Simulation summary

Formula	System	Theory	Remark	Result
α-cristobalite SiO2(101) with 4.9 single silanols per nm²	reaction O-Mn(EtCp)* + H2O → O-Mn(OH)* + EtCpH (co-reactant's ligand exchange; following O-H* + Mn(EtCp)2 → O-Mn(EtCp)* + EtCpH; the grafted Mn is bonded to one O and one OH of the surface), 1.63 nm² cell	transition-state theory on r²SCAN+rVV10	this method missed its lab check on barriers; the products lie above the transition state	log10(k/s⁻¹) from the adsorbed state at 300 °C 7.5; log10(k/s⁻¹) from the adsorbed state at 400 °C 8.2
β-Si3N4(0001) with 6.0 F and 6.0 NH per nm²	etch step (*N)2(*NH)SiF + HF(g) + NH3(g) → (*N)(*NH)SiF2 + *NH + NH3(g) (HF breaking the Si-N back bond (to *N), with NH3 as the proton's relay), 1.50 nm² cell	transition-state theory on RPBE//r²SCAN+rVV10	r2SCAN+rVV10 missed its lab check on barriers	log10(k/s⁻¹) for barrier crossing from the adsorbed state at 25 °C -11.6; log10(k/s⁻¹) for barrier crossing from the adsorbed state at 250 °C -1.5; log10(k/s⁻¹) for barrier crossing from the adsorbed state at 600 °C 3.8
hydroxylated α-Al2O3(0001), with 15.3 bridging OH per nm²	reaction O-H* + O-Al(OiPr)2* → (O)2Al(OiPr)* + iPrOH (later ligand exchange; following O-H* + Al(OiPr)3 → O-Al(OiPr)2* + iPrOH; the grafted Al is bonded to one O and two OH of the surface), 1.37 nm² cell	transition-state theory on HSE06-D3(BJ)//r²SCAN+rVV10	r2SCAN+rVV10 missed its lab check on barriers; the products lie above the transition state	decimal log of the per-second rate constant for surmounting the reaction barrier at 100 °C 8.5; decimal log of the per-second rate constant for surmounting the reaction barrier at 200 °C 9.4; decimal log of the per-second rate constant for surmounting the reaction barrier at 300 °C 10.0; decimal log of the per-second rate constant for surmounting the reaction barrier at 400 °C 10.4
(2×1)-reconstructed Ge(100) surface with each dimer atom capped by a single H	etch step (*Ge)GeCl3 → *GeCl + GeCl2(g) (GeCl2 leaving; once the site has reacted with 2 HCl), supercell cross-section 1.28 nm²	transition-state theory on HSE06-D3(BJ)//r²SCAN+rVV10	r2SCAN+rVV10 missed its lab check on barriers; the products lie above the transition state	log (base 10) of the elementary rate constant for barrier crossing, in 1/s, at a temperature of 25 °C -1.3; log (base 10) of the elementary rate constant for barrier crossing, in 1/s, at a temperature of 250 °C 5.0; log (base 10) of the elementary rate constant for barrier crossing, in 1/s, at a temperature of 600 °C 8.4